First-principles data

[RPBE] Zr diffusion along the (11-21)[1-100] symmetric tilt grain boundary in hcp Ru (remark: the same calculation in r2SCAN missed its lab check): migration barrier of the pair of substitutional Zr and a vacancy on Ru sites (along [1-100]) = 1.81 eV, migration barrier of the pair of substitutional Zr and a vacancy on Ru sites (along [11-2-6]) = 1.83 eV